Calculated properties

Y8Ge5Sn (I-4) by hybrid DFT (HSE06) -> average DOS within approximately ±0.4 eV of the Fermi level 0.337 states/eV per atom
monoclinic Ta$_3$WSe$_8$ (No. 8), 2D form, 2 layers by WC -> average DOS within approximately ±0.2 eV of the Fermi level 0.478 states/eV per atom
monoclinic YNb$_2$O$_6$(010) surface (No. 12), 7.6 Å film by DFT-PBEsol -> average DOS within approximately ±0.2 eV of the Fermi level 0.206 states/eV per atom
cubic IrRh$_3$ (No. 221) by DFT (r2SCAN) -> lattice constant a 3.810 Å, crystal density 15.04 g/cm3, mean nearest-neighbour distance 2.694 Å, shortest interatomic distance d$_{min}$ 2.694 Å
orthorhombic AlBN$_2$ (No. 21), C atom occupying a N lattice site (next to 4 B), under +3% of biaxial strain in the (110) plane ({100} on the underlying cubic axes), 1 in 16 by DFT (LDA) -> total spin moment m$_s$ of the cell 0.998 μB, maximum local spin moment 0.346 μB
tetragonal Sc$_5$Si$_3$(101) surface (No. 140), 4.8 Å film by MACE-MPA-0 (machine-learned potential) -> surface energy per unit area 1.2 J m-2
hexagonal Na$_6$AsBi(11$\bar{2}$0) surface (No. 187), 7.9 Å film by HISS -> ionization energy 3.7 eV
cubic Ca$_2$Ru$_2$O$_7$ (No. 227), Li atom occupying a Ca lattice site, 1 in 8 by DFT (r2SCAN) -> average DOS within approximately ±0.4 eV of the Fermi level 0.683 states/eV per atom
orthorhombic CaPd$_2$Sb(110) surface (No. 62), 7.8 Å film by hybrid DFT (HSE06) -> calculated band gap 0.0 eV
trigonal Eu$_2$O$_2$S(10$\bar{1}$1) surface (No. 164), 5.9 Å film by DFT-PBEsol -> surface energy per unit area 1.3 J m-2
tetragonal Co$_4$Pt$_3$Pd (No. 123) by LDA (VWN) -> average DOS within approximately ±0.4 eV of the Fermi level 1.250 states/eV per atom, spin polarization around the Fermi energy -54.23 %, maximum local spin moment 1.841 μB
SrMg2CrN4 (Pmn21), (110) surface, 8.8 Å film by hybrid DFT (HSE06) -> ionization energy 3.3 eV
rhombohedral Ti$_2$V$_2$W$_3$ (No. 166) by DFT-PBEsol -> average DOS within approximately ±0.4 eV of the Fermi level 1.306 states/eV per atom
monoclinic ZnS (No. 8), Si atom occupying a S lattice site (site 4 of 5), 1 in 20 by hybrid DFT (HSE06) (remark: doubtful: it includes the strain energy of another functional's geometry) -> substitutional energy 5.1 eV
orthorhombic Nb$_4$SiC$_2$ (No. 63), Sb atom occupying a Si lattice site, 1 in 6 by BEEF-vdW -> average DOS within approximately ±0.4 eV of the Fermi level 0.447 states/eV per atom
orthorhombic WMoS$_3$Se (No. 44), Fe atom occupying a Mo lattice site (site 1 of 2), 1 in 4 by r2SCAN+rVV10 -> total spin moment m$_s$ of the cell 2.093 μB, maximum local spin moment 2.473 μB